Simulation summary

r2SCAN gives a neutral Ca vacancy in CaPtN (space group P42/mmc) (24-atom cell) a mean outward shift of the defect site's first shell of neighbours of 0.061 Å and a largest shift of a host atom of 0.133 Å. N12 predicts that the (010) surface of La3Ni2Si3 (space group Cmcm) (10.9 Å film) has a work function of 2.7 eV. HISS predicts that a 2D sheet of SnGeIn4Te8 (space group C2/m, monoclinic) (1 layer) (remark: doubtful: this k-mesh is coarse for a metal) has a work function of 5.4 eV. HSE06 gives a Te_As center in In2Ga5As2Sb5 (space group Imm2, orthorhombic) (1 in 4) (remark: doubtful) a substitution energy of 0.5 eV. PBEsol gives a W_Mo center (site 2 of 4) in Mo2Ru3Co2 (space group P3m1, trigonal) (25% W) a lattice constant a of 2.691 Å, a lattice constant c of 29.49 Å, a mean distance from the doped site to its 12 nearest neighbours of 2.746 Å and a change in volume per atom of 0.335 %. MACE-MPA-0 (machine-learned potential) predicts that Ti2FePtSb2 (space group I-42d, tetragonal) has an elastic constant C44 of 43.85 GPa, a Poisson's ratio (Hill average) of 0.360, a longitudinal speed of sound in a polycrystal of 5.001 km/s, a transverse speed of sound in a polycrystal of 2.338 km/s and an elastic Debye temperature of 298.4 K. r2SCAN+rVV10 predicts that the (001) surface of WCr (space group P4/nmm) (18.0 Å film) has a density of states within about 0.2 eV of the Fermi level of 0.843 states/eV per atom. HSE06 predicts that an Al_Si center in Mn2Ni3Si (space group P63/mmc, hexagonal) (1 in 6) has a substitution energy of 0.5 eV. r2SCAN predicts that VRu2Zn (space group P4/mmm, tetragonal) has a formation energy of -0.3 eV per atom. LDA gives a neutral S_Se center in a sheet of Hf3S3Se2Te (36-atom cell) an ionization potential of 5.7 eV. In experiments on Fe2P (P-62m), the formation enthalpy is -38.3 kcal/mol, or -0.554 eV/atom (298 K). HSE06 gives Fe2P (space group Pnma) (remark: doubtful: it includes the strain energy of another functional's geometry) a formation energy of 0.0 eV per atom. vdW-DF-cx predicts that BeZnTe2 (space group I-42d, tetragonal) (remark: doubtful: it includes the strain energy of another functional's geometry) has a formation energy of -0.4 eV per atom. SCAN+rVV10 predicts that NiSbAs(100) (space group Pmn21, orthorhombic) (9.3 Å film) has a work function of 4.8 eV. r2SCAN+rVV10 predicts that GaAl4As4Sb(100) (space group I-4m2, tetragonal) (6.1 Å film) has a theoretical band gap of 0.2 eV. PET-OMat-S (machine-learned potential) gives a neutral V_W center (site 1 of 2) in TiW3N4 (space group Imm2, orthorhombic) (32-atom cell, from the pure elements) a formation energy of -0.2 eV. MACE-MPA-0 (machine-learned potential) predicts that a neutral H_i center in CaGe3S4 (space group Pm, monoclinic) (32-atom cell, from the pure elements) (remark: doubtful: it includes the strain energy of another functional's geometry) has a formation energy of 0.5 eV. PET-OMat-S (machine-learned potential) gives Cu4MoSO10 (space group Cm) an elastic Debye temperature of 273.6 K. HSE06 predicts that Hf2Au8Zn(001) (space group Immm, orthorhombic) (6.3 Å film) has a theoretical band gap of 0.0 eV. HISS predicts that YbVO4 (space group I41/amd, tetragonal) has a largest spin moment on one atom of 0.959 μB. PBEsol predicts that MnFe2Al3 (space group P2/m) has a net magnetic moment of 0.5 μB per atom. LDA gives CaPb2Te3 (space group P-3m1, trigonal) a mean electron effective mass of 0.15 electron masses. HSE06 gives I substituting for Cl (2-fold site) in CsSrCl3 (space group P4/mbm) (1 in 18) a theoretical widest gap near the Fermi level of 5.822 eV and a theoretical gap between filled and empty levels of 5.822 eV. r2SCAN+D3(BJ)-ATM+SOC predicts that HfTaSnSe6 (space group Cm, monoclinic) has a density of states within about 0.2 eV of the Fermi level of 0.240 states/eV per atom. BLYP gives a (110) film of Pd2AgSb (about 9 Å thick (on the ordered crystal's own axes), with Cu for the outermost Ag) a work function of 4.3 eV. B3PW91 gives a neutral O vacancy (site 2 of 4) in SrCaU2O8 (space group P2/m) (24-atom cell) a net spin moment of the cell of 2 μB and a largest spin moment on one atom of 1.042 μB. r2SCAN gives Y8Hf8Zn15Cd (space group I4mm, tetragonal) a density of states within about 0.4 eV of the Fermi level of 0.624 states/eV per atom. r2SCAN gives a Sb_Se center (2-fold site) in Ag2TeSe4 (space group Pbam, orthorhombic) (1 in 16) (remark: doubtful: the cells may differ in a second way, such as a distortion that only some of them made, so their differences needn't come from the stated change) a lattice constant a of 6.156 Å, a lattice constant b of 14.68 Å, a lattice constant c of 3.943 Å and a change in volume per atom of 1.417 %. EV93 predicts that Rb2NiS2(010) (space group Immm, orthorhombic) (10.7 Å film) has an electron affinity of 3.0 eV. r2SCAN predicts that a neutral Ca vacancy (14-fold site) in Ca9Sn3O2 (space group P-3m1) (28-atom cell, from the pure elements) has a formation energy of 1.7 eV. vdW-DF2 gives Rh2Pt4In5Sn3 (space group Pm, monoclinic) a density of states within about 0.4 eV of the Fermi level of 0.460 states/eV per atom. LDA gives a neutral V_Te center in Pd2AuTe6 (space group P-31m, trigonal) (27-atom cell) (remark: doubtful: the cells may differ in a second way, such as a distortion that only some of them made, so their differences needn't come from the stated change) a density of states within about 0.4 eV of the Fermi level of 0.468 states/eV per atom. BEEF-vdW predicts that a neutral B vacancy in CaRu2BGe2 (space group P4/mmm) (24-atom cell, from the pure elements) (remark: doubtful: it includes the strain energy of another functional's geometry) has a formation energy of -0.8 eV.